Calculated properties

DFT (r2SCAN) gives the S interstitial solute at the 70° (10 6̄ 4̄ 1)/(8 6̄ 2̄ 9̄) asymmetric GB in hcp-Ru (site ranked 3 of 76 from the most stable by a learned potential, 0.99 solute atoms per nm²) a nearest-neighbour S–Ru spacing (minimum) of 2.23 Å, a Bader partial charge on the S solute of -0.62 e and an atomic volume of the S solute (Voronoi) of 11.9 Å³.